DFT results

compound & space group & system & functional & remark & result \\
\hline
Al₂AuTi₃ & Cmmm & (100) slab, 7.8 Å film & HSE06 & doubtful: it includes the strain energy of another functional's geometry & surface energy 1.9 J m-2 \\
La₅Ge₂Te & Fmmm & neutral V_Ge center, 32-atom cell & PBEsol & - & average outward displacement of the defect's nearest neighbors -0.005 Å; maximum change in position of a host atom 0.100 Å \\
YAu2Si2 & I4/mmm & - & PBEsol & - & DOS within ~0.4 eV of EF 0.246 states/eV per atom \\
Zn₂CdTe₃ & C222₁ & Hg_Zn center (site 2 of 2), 1 in 8 & r2SCAN & - & substitution energy E_sub 0.7 eV \\
MoTaHf₂Si₂ & Pmc2₁ & (010) slab, 16.5 Å film & r2SCAN & - & DOS within ~0.2 eV of EF 0.425 states/eV per atom \\
Rh₆YbP₄ & P3 & S_P center (9-fold site), 1 in 12 & HSE06 & - & substitution energy E_sub 2.1 eV \\
TlGeI₃ & Pnma & Pb_Tl center, 1 in 8 & r2SCAN & - & substitution energy E_sub 1.6 eV \\
NiCo2O4 & I41/amd & Al substituting for Ni, 1 in 4 & r2SCAN & doubtful: the run may have ended in a false, metastable or unconverged electronic or spin state & DOS within ~0.4 eV of EF 0.463 states/eV per atom; DOS spin polarization near EF -18.06 %; M_tot per cell 20.48 μ_B; max. atomic spin moment ms 2.897 μ_B \\
Ag₂PtRhBa₈ & P2/m & - & MVS & - & DOS within ~0.4 eV of EF 0.658 states/eV per atom \\
MoWTaSi₆ & I4mm & neutral V_Si center (next to 1 Mo, 5 Si and 4 W), 36-atom cell & PBEsol & - & DOS within ~0.4 eV of EF 0.315 states/eV per atom \\
MgZrN2 & - & (001) film, about 11 Å thick ({11-20} on the underlying hexagonal axes), with Cd for the outermost Mg & HSE06 & - & ionization potential 4.3 eV \\
Sn₂Al₂Ba₃ & - & thin (100)-oriented layer, about 11 Å thick & HISS & - & DOS within ~0.2 eV of EF 0.662 states/eV per atom \\
Nb4AlSiC2 & P-6m2 & - & MS1 & doubtful: it includes the strain energy of another functional's geometry & enthalpy of formation -0.5 eV atom⁻¹ \\
ordered Sc₀.₂₅Al₀.₇₅N & P4̄3m & - & PET-OMat-S (machine-learned potential) & - & bulk modulus K 170 GPa \\
Ta3C2N & Ama2 & - & vdW-DF-C09 & - & DOS within ~0.4 eV of EF 0.458 states/eV per atom \\
ZrScPSe & R3m & neutral V_Se center, 52-atom cell, from the pure elements & r2SCAN & - & E_form 4.2 eV \\
PbAg₂Br₄ & C2/m & - & mBEEF & - & calculated largest Eg near the Fermi energy 2.923 eV; calculated E_LUMO − E_HOMO 2.923 eV \\
AgNiPt₄ & P4/mmm & (110) slab, 5.8 Å film & PBEsol+SOC & doubtful & DOS within ~0.2 eV of EF 1.461 states/eV per atom; max. atomic spin moment ms 0.454 μ_B; highest atom-resolved orbital moment mL in absolute value 0.063 μ_B \\
Al₅RhZr & P4/mmm & neutral V_Rh center, 28-atom cell, from the pure elements & r2SCAN & - & E_form 3.7 eV \\
ordered K₀.₅Rb₁.₅Al₂As₂O & P1 & - & PBEsol & - & enthalpy of mixing ΔH_mix from the C2/m end members Rb₂Al₂As₂O and K₂Al₂As₂O 1.565 meV/atom \\
PbY₂Te₄ & P1̄ & neutral V_Te center (5-fold site), 35-atom cell & PBEsol & - & calculated largest Eg near the Fermi energy 0.501 eV; calculated E_LUMO − E_HOMO 0.139 eV \\
Zr2ZnN & Cmcm & - & MACE-MPA-0 (machine-learned potential) & - & bulk modulus K 138 GPa \\
LiRhSe2 & P-3m1 & (10-10) surface, 6.5 Å film & MS2 & doubtful: it includes the strain energy of another functional's geometry & surface energy 0.8 J m-2 \\
Si₃GeSn₂ & P3m1 & Al_Si center (site 5 of 6), 1 in 18 & PBEsol & - & substitution energy E_sub 0.3 eV \\
AlCuTe₂ & I4̄2d & Nb_Cu center, 1 in 8 & MS-B86bl & - & M_tot per cell 3.994 μ_B; max. atomic spin moment ms 2.081 μ_B \\
PbSbO₂I & P2₁/m & - & r2SCAN & - & V/N 25 Å3/atom \\
GaRhV₂ & I4/mmm & - & r2SCAN & - & DOS within ~0.4 eV of EF 0.666 states/eV per atom \\
Au₅Sc & - & thin (010)-oriented layer, about 8 Å thick, with Pt for the outermost Au & PBEsol & - & DOS within ~0.2 eV of EF 0.380 states/eV per atom \\
CoYC & P4₂/mmc & O_C center, 1 in 8 & PBEsol+DMFT & - & largest screened d-shell local moment in the paramagnetic phase 0.928 μ_B; largest equal-time local magnetic moment of any d shell 1.605 μ_B \\
NiPo & P6₃/mmc & - & r2SCAN-L & - & DOS within ~0.4 eV of EF 0.656 states/eV per atom \\
CsK2At3 & P-3m1 & (10-10) surface, 9.0 Å film & HSE06 & - & calculated Eg (direct) 3.113 eV \\
Pb2TiSnO6 & R3 & Bi substituting for Pb (site 2 of 2), 1 in 8 & SOGGA11 & - & M_tot per cell 0.995 μ_B; max. atomic spin moment ms 0.230 μ_B \\